First-principles data

formula, space group, functional, result
GaRu5Nb2B2, #127, DFT (r2SCAN), mean Bader charge (Nb) 1.39 e; mean Bader charge (Ru) -0.52 e; mean Bader charge (Ga) 0.36 e; mean Bader charge (B) -0.26 e
CdPd2Sm2, #127, DFT (r2SCAN), mean Bader charge (Sm) 1.50 e; mean Bader charge (Pd) -1.27 e; mean Bader charge (Cd) -0.46 e
C12H12Cl3NO2, #2, r2SCAN+rVV10, mean Bader charge (C) 0.31 e; mean Bader charge (H) 0.02 e; mean Bader charge (O) -1.14 e; mean Bader charge (N) -1.23 e; mean Bader charge (Cl) -0.18 e
ScAgCaSe3, #11, DFT (r2SCAN), mean Bader charge (Ag) 0.11 e; mean Bader charge (Ca) 1.53 e; mean Bader charge (Sc) 1.80 e; mean Bader charge (Se) -1.15 e